Calculated properties

MACE-MPA-0 (machine-learned potential) predicts that Y6NbSe12 in R-3 has a Voigt–Reuss–Hill shear modulus of 12.78 GPa, an E_VRH of 34.86 GPa, a C11 of 58.63 GPa, a C12 of 39.67 GPa, a C13 of 30.26 GPa and a C33 of 65.60 GPa. PET-MAD-S 1.6 (machine-learned potential) gives PtAu3Al8 in Pm-3m a Voigt–Reuss–Hill shear modulus of 38.36 GPa, an E_VRH of 102.6 GPa, a maximum zone-centre vibrational frequency of the computational cell of 321.9 cm⁻¹, an AuAl2–PtAl2 mixing energy (Fm-3m endmembers as reference) of -3.997 meV atom⁻¹, a Voigt-Reuss-Hill Poisson ratio ν_VRH of 0.338 and an isotropic aggregate VP of 4.507 km/s. PET-OMat-S (machine-learned potential) gives Na2LaBiTe2S2 in P2/m a Voigt–Reuss–Hill shear modulus of 18.18 GPa, an E_VRH of 45.36 GPa, a maximum zone-centre vibrational frequency of the computational cell of 213.2 cm⁻¹, a Voigt-Reuss-Hill Poisson ratio ν_VRH of 0.248, an isotropic aggregate VP of 3.337 km/s and a polycrystalline transverse sound velocity of 1.933 km/s. r2SCAN predicts that strontium scandate (SrSc2O4) in P2_1/m has a Voigt–Reuss–Hill shear modulus of 60.82 GPa, an E_VRH of 157.3 GPa, a Voigt-Reuss-Hill Poisson ratio ν_VRH of 0.293, an isotropic aggregate VP of 7.078 km/s and a polycrystalline transverse sound velocity of 3.830 km/s.